## Pd3Al2Sn3 (space group R-3m)
PET-OMAD-S (machine-learned potential) results
elastic stiffness c44: 50.66 GPa
ν_VRH: 0.352
polycrystalline longitudinal elastic wave velocity v_l: 4.137 km s⁻¹
polycrystalline shear wave velocity: 1.978 km s⁻¹
Θ_D (elastic): 251.9 K

## MnFeNi₆ (space group P4/mmm)
MACE-MPA-0 (machine-learned potential) results
elastic stiffness c44: 130.3 GPa
ν_VRH: 0.282
polycrystalline longitudinal elastic wave velocity v_l: 6.286 km s⁻¹
polycrystalline shear wave velocity: 3.466 km s⁻¹
Θ_D (elastic): 512.4 K

## CaAl₂Sb (space group P4/mmm)
SevenNet-l3i5 (machine-learned potential) results
elastic stiffness c44: 18.27 GPa
ν_VRH: 0.323
polycrystalline longitudinal elastic wave velocity v_l: 4.059 km s⁻¹
polycrystalline shear wave velocity: 2.076 km s⁻¹
Θ_D (elastic): 244.1 K

## Sc₂Y₂GaN₅ (space group R-3m)
PET-OMat-S (machine-learned potential) results
elastic stiffness c44: 77.45 GPa
ν_VRH: 0.308
polycrystalline longitudinal elastic wave velocity v_l: 7.093 km s⁻¹
polycrystalline shear wave velocity: 3.736 km s⁻¹
Θ_D (elastic): 536.8 K